Simulation summary

r2SCAN-D4//ωB97X-D3(BJ) gives the gas-phase abstraction Ru(cymene)(chd) + CH3 → Ru(cyclo[CH2CHCHCHCHCH])(cymene) + CH4 (chd: 1,3-cyclohexadiene, cymene: p-cymene) (remark: the same calculation in ωB97M-V missed its lab check on activation energies) an activation enthalpy at 298 K (from separated reactants, doublet path) of 16.3 kJ/mol.

r²SCAN predicts that an O vacancy in amorphous Sn-Zn oxide (Sn:Zn = 1:1) (mean over sites, Fermi level at the conduction band minimum, against ½O2) (remark: a learned potential made the glass; not checked against measurements; some of its traps are shallow in r2SCAN, and may ionise in a larger cell) has a formation energy (charge 0) of 3.31 eV.

r²SCAN predicts that an O atom (bonded to 1 Ga and 2 Zn; 3.31 Å from the defect) at an O vacancy (charge 0; the missing O was bonded to 4 Zn; nearest metals Zn at 1.8 Å, Zn at 1.8 Å, Zn at 1.9 Å, Zn at 3.0 Å and Ga at 3.3 Å) in Ga-Zn-O in the amorphous phase (Ga:Zn at. ratio 1:1) (remark: such values missed their lab check; a learned potential made the glass; the sign means little, as η is near 1) has a quadrupole coupling C_Q of ¹⁷O of -3.55 MHz and a field-gradient asymmetry η of 0.90.

r2SCAN ΔSCF predicts that a hydroxyl's O at an O vacancy holding two H (charge +2) in amorphous In-Ga oxide (In:Ga = 1:5) (remark: a learned potential made the glass; some sites include a lasting rearrangement of the glass) has a scatter (1σ) of the core-level O 1s binding-energy shift (over 9 sites) of 0.46 eV.

DD-r2SCAN predicts that Zr on Ga's site in zinc-blende GaAs in F-43m (net spin 0 μB at charge +1 and 1 μB at charge 0) has a mass-weighted displacement ΔQ between the charge states (+1/0) of 1.29 amu^½ Å and a largest displacement of an atom between the charge states (+1/0) of 0.03 Å.

ωB97X-D3(BJ) gives the product-side complex in the gas-phase protolytic ligand exchange Rh(OH)₂F₄ + H₂O → Rh(OH)₃F₃ + HF (total spin 3/2) a H-F distance (bond that the reaction forms) of 0.96 Å and a H-F Mayer bond order (bond that the reaction forms) of 0.87.

r²SCAN predicts that an O atom (bonded to 2 In and 2 Zn; 3.92 Å from the defect) at an O vacancy holding one H (charge +1; as H on metal; the missing O was bonded to 2 In and 2 Zn; nearest metals Zn at 1.9 Å, In at 2.0 Å, Zn at 2.3 Å, In at 2.4 Å and Zn at 3.3 Å) in In-Zn-O in the amorphous phase (In:Zn at. ratio 1:2) (remark: such values missed their lab check; a learned potential made the glass) has a quadrupole coupling C_Q of ¹⁷O of -1.39 MHz and a field-gradient asymmetry η of 0.26.

r²SCAN gives a Zn atom (bonded to 4 O; 2.98 Å from the defect) at an O vacancy (charge 0; the missing O was bonded to 1 In, 1 Ga and 1 Zn; nearest metals Ga at 1.7 Å, Zn at 1.9 Å, In at 2.4 Å, Zn at 3.0 Å and Zn at 3.5 Å) in amorphous InGaZnO_x (In/Ga/Zn molar ratio 4/2/3) (remark: not checked against measurements; a learned potential made the glass; with the core hole its sign may differ) an initial-state Zn 1s binding-energy shift (relative to its element's mean in the defect-free film) of 0.52 eV and an initial-state Zn 1s binding-energy shift (relative to the same atom without the defect) of 0.14 eV.

r²SCAN predicts that Cl at the Σ9 symmetric tilt GB in bcc W with boundary plane (114) and tilt axis [11̄0] (at interstitial sites, 2.35 atoms nm⁻² of solute) has a shortest Cl-W distance of 2.35 Å, a Bader charge of the Cl solute of -0.93 e and an expansion normal to the boundary, relative to the clean one of 0.20 Å.

GGA-PBEsol gives the band of the scissor of BH2 bonded to two Ge (one mode per cell) at the reacting site after the step B2H6(g) → BH3* + BH3(g) (at two bonded surface atoms (bare Ge and bare Ge)) on otherwise H-covered Si(110) (1.3 nm² cell) (remark: not checked against measurements; the product may have lower forms) an infrared intensity (per cell, field normal to the surface) of 19 km/mol.

r2SCAN+rVV10 gives layered hexagonal (held flat) ZnO with Sc on 8.33% of the cation sites and compensating vacancies on 4.17% of the cation sites (stress-free, one quasi-random Zn42Sc4O48 cell) an effective coordination number of Zn of 4.3, a mean bond length of Zn of 2.018 Å, an effective coordination number of Sc of 4.7, a mean bond length of Sc of 2.031 Å, an effective coordination number of O of 4.2 and a mean bond length of O of 2.020 Å.

r²SCAN predicts that polar orthorhombic (Pca21) HfO2 with Sr on 6.25% of the cation sites and compensating vacancies on 3.12% of the O sites ((111) film at +2% biaxial strain, one quasi-random Hf30Sr2O62 cell, uniform polarization reversal with the polar and spacer layers swapping roles) (remark: not checked against measurements; the polar phase is strongly distorted) has a switching barrier of 45.9 meV per formula unit, an energy of the reversed state relative to the start, with the dopants left in place of 32.1 meV per formula unit and a spontaneous polarization (half the charge switched along c) of 30.3 μC/cm².

HSE06-D3(BJ) on r2SCAN+rVV10 geometries gives a bilayer of GaSe-type GaInS2 (S-Ga-In-S from the bottom) midway between AbbA BccB and AbbA CaaC stacking (anion positions in capital letters, lowest atomic plane first) (remark: not checked against measurements) an electrostatic potential step (vacuum above minus below) of -827.2 mV.

RPBE//rev-vdW-DF2 gives NH2 adsorbed on Mo(321) precovered with 3.0 (CH3)3CN per nm² (1.67 nm² cell) (remark: the same calculation in rev-vdW-DF2 missed its lab check on clean surfaces; the layer has a lower arrangement that the search missed; the search may have missed a lower arrangement of the layer) a formation energy (against NH3(g) and H2(g)) of -0.93 eV.

binary-encounter-Bethe (BEB) theory on G0W0 levels//ωB97X-D3(BJ) gives gaseous Ta(NtBu)Cl (name: (tert-butylimido)chlorotantalum) (remark: not checked against measurements; spin-contaminated) a peak total electron-impact ionization cross section of 23.2 Å² and an electron energy at the peak of the ionization cross section of 68 eV.

rev-vdW-DF2 gives the band of the O-H stretch of weakly hydrogen-bonded OH bonded to Ga (one mode per cell) at the reacting site before the step O-H* + SiMe3(NMe2) → O-SiMe3* + HNMe2 on amorphous InGaZnO4 with 6.9 OH per nm² (1.2 nm² cell) (remark: one small patch, and a learned potential made the glass) a mean length of the stretching bonds of 0.974 Å.

B3LYP-D4/C-PCM with no outer waters gives [Ta(C₇H₄O₃)(OH)₃(H₂O)] in water (distorted octahedral, singlet, ligand bound by 1 carboxyl O and 1 phenolic O; ligand, in any protonation state: salicylate) a highest harmonic wavenumber of 3824 cm-1.

LDA on r2SCAN+rVV10 geometries gives a shorted metal-ferroelectric-metal structure of Pca2_1 Hf₀.₅Zr₀.₅O₂(001) with Cu(110) as top and bottom electrodes (idealized single-domain stack with sharp interfaces, ordered alloy film of 8 cation planes, its in-plane lattice imposed on cubic close-packed Cu, polarization taken as the change from cubic fluorite) (remark: not checked against measurements) an out-of-plane electric field in the film (negative if it opposes the polarization) of 2.4 MV/cm.

ωB97M-V//ωB97X-D3(BJ) predicts that the gas-phase dissociation Nb(iPr)F4⁺ → NbF4 + iPr⁺ (remark: not checked against measurements) has a dissociation energy at 0 K of 0.31 eV.

harmonic transition-state theory on optB88-vdW//rev-vdW-DF2 gives the transfer of one iodine atom from adsorbed Mo(NH₃)I₂ to the Mo/N-terminated β-Mo₂N(001) surface to leave adsorbed Mo(NH₃)I (remark: the same calculation in rev-vdW-DF2 missed its lab check on barriers; the saddle has no imaginary mode on a rigid slab; the saddle is mainly another motion than the bond's breaking) a log10 of the forward rate constant in s⁻¹ (200 °C) of 12.4, a log10 of the forward rate constant in s⁻¹ (300 °C) of 12.4, a log10 of the forward rate constant in s⁻¹ (400 °C) of 12.5 and a log10 of the backward rate constant in s⁻¹ (300 °C, per site at unit coverages) of 9.4.

PBE0-D3(BJ)//ωB97X-D3(BJ) predicts that the gas-phase dissociative ionization e⁻ + ScH(NEtMe)2 → ScH(NEtMe) + NEtMe⁺ (rearranged) + 2 e⁻ (remark: not checked against measurements) has a thermochemical threshold energy at 0 K of 8.94 eV.

HISS predicts that an O vacancy near the interface of amorphous HfO2 on monolayer WSe2 (5.2 Å into the amorphous HfO2 from interface 1, at a site bonded to 4 Hf) (remark: one site in one model; a nearby site is lower; a lower state of another sort isn't counted; a lower structure may be missing; the same calculation in HSE06 missed its lab check) has a transition level above valence band of monolayer WSe2 (+2/0) of 1.33 eV.

PBE0-D3(BJ)//ωB97X-D3(BJ) predicts that the gas-phase formation of Ta(CH₃O)₃(NH₂)₂ and CH₃OH from Ta(CH₃O)₄(NH₂) and NH₃ by protonolysis (remark: the same calculation in ωB97M-V missed its lab check on transition metals' reaction enthalpies) has a reaction enthalpy at 298 K of 48.0 kJ/mol.

PBEsol on HSE06 geometries gives Li_{Ga}–Zr_{Ga} in monoclinic gallium(III) oxide (charge +1, spin 1, on the Ga site with 4 O at a mean 1.84 Å and the Ga site with 6 O at a mean 2.00 Å, about C1 symmetry, nucleus: Li with 4 O at 1.82 to 1.95 Å, part of the defect, 1.95 Å from the atom with the most spin) an isotropic ⁷Li hyperfine coupling a of -2.73 MHz, an axial ⁷Li hyperfine coupling b (A∥ = a + 2b) of -1.07 MHz, a quadrupole coupling eQVzz/h of ⁷Li of 0.10 MHz and a net spin on the atom (in its Voronoi cell) of -0.005 electrons.

DD-PBE0 on HSE06 geometries gives the point defect Mn_{Ti} in anatase (titania) (charge -1, spin 2, about D2d symmetry, nucleus: Mn with 6 O at 1.90 to 2.02 Å, part of the defect and with the most spin) (remark: not checked against measurements) a quadrupole coupling eQVzz/h of ⁵⁵Mn of 43.5 MHz.

r²SCAN predicts that Mo diffusion along the (101̄2)[12̄10] symmetric tilt grain boundary in hcp Ru (remark: this method missed its lab check) has a segregation energy from its most stable site in bulk Ru (negative if bound) of -0.26 eV.

rev-vdW-DF2 predicts that Al(CH3CH(CH2)CH3)3 adsorbed on Al/Ni-terminated NiAl(110) precovered with 6.1 Cl per nm² (supercell area of 1.64 nm²) (remark: the layer rearranges into a higher form than its reference, and a lower one may exist; an adsorbed state may be short-lived; it may split as it lands; the search may have missed a lower arrangement of the layer) has a longest Al-C bond length within the adsorbate of 2.02 Å and a longest C-C bond length within the adsorbate of 1.54 Å.

rev-vdW-DF2 predicts that Si-terminated HfSi(210) (lattice constants b < c < a) with adsorbed CH₃I (remark: this method missed its lab check on binding energies) has a harmonic free energy of adsorption at 10 Pa (200 °C) of 0.14 eV, a harmonic free energy of adsorption at 10 Pa (300 °C) of 0.36 eV and a harmonic free energy of adsorption at 10 Pa (400 °C) of 0.58 eV.

r2SCAN ΔSCF predicts that an O atom (neighbours Ga at 1.92 Å (which has 4 O), In at 2.19 Å (6 O), In at 2.21 Å (5 O), In at 2.43 Å (6 O); 2.69 Å from the defect) at an O vacancy (charge +2; the missing O was bonded to 3 In and 1 Zn; nearest metals In at 2.2 Å, Zn at 2.4 Å, In at 2.4 Å, In at 2.5 Å and Zn at 2.8 Å) in amorphous In-Ga-Zn oxide (In:Ga:Zn = 2:1:3) (remark: not checked against measurements; a learned potential made the glass; without the cell's charged background, about 0.2 eV higher per unit of positive charge) has a core-level O 1s binding-energy shift (relative to its element's mean in the defect-free film) of 0.68 eV.

r2SCAN+rVV10 gives zinc blende AlN with Zn on 16.7% of the cation sites and Ge on 16.7% of the cation sites (stress-free, one quasi-random Al32Zn8Ge8N48 cell) an effective coordination number of N of 3.9 and a mean bond length of N of 1.899 Å.

HSE06 ΔSCF on r2SCAN+rVV10 geometries gives a Si atom (bonded to 3 H and N) of intact adsorbed SiH3(NiPr2) on pristine GaN(101̄0) (adsorption density 1.01 nm⁻²) (remark: its lab check passed, but had no case like this; at best metastable, as a reacted form is lower) a core-level Si 2p3/2 binding energy (from the vacuum level of the adsorbate-free surface, calibrated to one measured line) of 106.71 eV.

PBE0-D3(BJ)/SMD//B3LYP-D4 gives the aqueous cleavage of the Ti-O bond of Ti(OH)2F-OTi(OH)3 (a cluster model of TiO2) by HF (3 further explicit waters, etchant at 1 mol/L, an alternative to the lowest path found, a path on which the metal first binds the new group) (remark: this method missed its lab check; the metal has fewer neighbors than in many solids, so may react far more easily than its film; the metal may hold too few waters; ωB97M-V's barriers on metals are below measured ones; forms with a further bridge, which can be much lower, were left out) a Gibbs energy barrier at 25 °C (largest rise from the reactants or any minimum reached first) of 39.2 kJ/mol.